First-principles data

[LAK on r2SCAN geometries] Te-substituted Si₃Ge (P-4m2, 12.5% of the Ge sublattice, dopant concentration 1.5×10²¹ cm⁻³), ordered alloy, periodic array of neutral dopants, at the undoped r2SCAN lattice, no spin-orbit coupling (remark: the same calculation in HSE06 missed its lab check; the Fermi level is uncertain; the sampled k-points may miss some valleys): height of the Fermi level above the valence band top = 1.362 eV
[r²SCAN] amorphous In-Ga-Zn-O (In:Ga:Zn = 2:1:2), Zn atom (bonded to 4 O; 3.37 Å from the defect) at interstitial H (charge +1; as a hydroxyl; nearest metals Zn at 2.5 Å, Zn at 2.5 Å, Zn at 2.5 Å, In at 2.6 Å and In at 2.7 Å) (remark: not checked against measurements; a learned potential made the glass; the structure isn't a minimum in HSE06; without the cell's charged background, about 0.2 eV higher per unit of positive charge; with the core hole its sign may differ): Zn 1s XPS binding energy shift (initial-state approximation) referenced to the mean of all Zn sites in the defect-free film = -0.18 eV, change in the atom's initial-state Zn 1s binding energy on introducing the defect = -0.06 eV
[HSE] an adatom of Co on free-standing monolayer 2H-WS2 (remark: such sites, shapes and spins missed their lab check): q_Bader(Co), charge state 0 = 0.45 e, overall spin moment when the charge is -1 = 0.0 μ_B, nearest-neighbour Co–S distance in charge state -1 = 2.04 Å, h_Co above the outer atomic plane (q = -1) = 0.89 Å, q_Bader(Co), charge state -1 = 0.23 e
[RPBE] Ti at the Σ5 symmetric tilt grain boundary on the (310) plane with [001] tilt axis in fcc Rh, one solute atom per 0.91 nm² (remark: the same calculation in r2SCAN missed its lab check): solute segregation energy to the lowest-energy site from a substitutional site in bulk Rh (negative if bound) = -0.16 eV
[scalar-relativistic r2SCAN] isolated neutral Ga–Ga diatomic system, lowest electronic state found, relative to the separate atoms (remark: not checked against measurements): two-body interaction energy at 0.25 Å separation = 9829.1 eV, two-body interaction energy at 0.3 Å separation = 6468.7 eV, two-body interaction energy at 0.35 Å separation = 4301.8 eV, two-body interaction energy at 0.4 Å separation = 2919.5 eV, two-body interaction energy at 0.45 Å separation = 2061.4 eV, two-body interaction energy at 0.5 Å separation = 1505.3 eV
[ωB97M-V/C-PCM//B3LYP-D4] Si–O bond cleavage in Si(OSiH₃)₂F-OSiH₃ (a cluster model of SiO₂) by H₂O₂ in aqueous solution with the reagent's O–O bond left intact, 3 further explicit waters, etchant at 1 mol/L, associative path (remark: this method missed its lab check; the change with temperature is unreliable): common logarithm of the transition-state theory (TST) rate per bond per second in 1 molar etchant at 80 °C = -0.9
[rev-vdW-DF2//r2SCAN+rVV10] amorphous Si₃N₄ film surface with NH₂ and NH site densities of 4.3 and 4.3 nm⁻², respectively, reaction NH2* + aniline → NHPh* + NH3, 1.16 nm² cell (remark: r2SCAN+rVV10 missed its lab check on barriers; its edge-sharing tetrahedra may be unusually reactive; one patch of a glass that a learned potential made; the slab has a lower form): transition-state level, with the zero of energy at the separated reactants = 0.90 eV
[ωB97M-V without VV10//ωB97X-D3(BJ)] gaseous Mo(CO)5, name: pentacarbonylmolybdenum (remark: not checked against measurements): mean static electronic polarisability = 18.7 Å³
[HISS] substitutional fluorine impurity (F_O) in an amorphous oxide of In and Zn in the atomic ratio 1:3, at an O site originally bonded to Zn at 1.92 Å, Zn at 2.15 Å, In at 2.17 Å, In at 2.43 Å (remark: a learned potential made the glass; not checked against measurements; one site in one model): reaction energy for filling the oxygen vacancy with ½F₂ (charge state 0 → +1, Fermi level at the CBM, negative if favorable) = -4.65 eV, reaction energy for filling the oxygen vacancy with ½F₂ (charge state +2 → +1, Fermi level at the CBM, negative if favorable) = -5.09 eV
[r2SCAN-D4//rev-vdW-DF2] solid Ga(dmap)2(Me), molecular crystal, space group P-1, 2 formula units per primitive cell (remark: the same calculation in rev-vdW-DF2 missed its lab check on differences between like compounds): magnitude of the static lattice energy (vibrations neglected) = 101.1 kJ/mol, latent heat of sublimation at 298 K = 96.1 kJ/mol, D4 dispersion correction to the static sublimation energy = 63.0 kJ/mol
[RPBE on r2SCAN+rVV10 geometries] one Y atom on substrate-free monolayer 1H-MoS₂ with one vacant Mo site (remark: not checked against measurements; a trap on the path costs more to leave; leaving the opening costs more): cross-layer diffusion barrier starting at the landing site = 0.14 eV
[HSE] HfZrO₄ (#7), N interstitial defect (Nᵢ), polar orthorhombic phase, Hf and Zr in alternate (001) planes, charge -2, spin 1/2, about C1 symmetry, nucleus: Zr with 1 N at 2.11 Å and 7 O at 2.14 to 2.61 Å, 2.11 Å from the atom with the most spin (remark: this charge is never the stable one; the isotropic part is numerically unsure by about 3 MHz; the isotropic part lacks core polarization): ⁹¹Zr hyperfine interaction tensor eigenvalue closest to zero = 10.5 MHz, ⁹¹Zr principal hyperfine coupling constant of intermediate magnitude = 13.8 MHz, A(⁹¹Zr) principal value (largest in magnitude) = 14.9 MHz